Simulation summary

| compound | space group | method | ΔHf [eV per atom] |
|---|---|---|---|
| orthorhombic ZnIn₂SnO₆ | Ibca | HSE06 | -1.60 |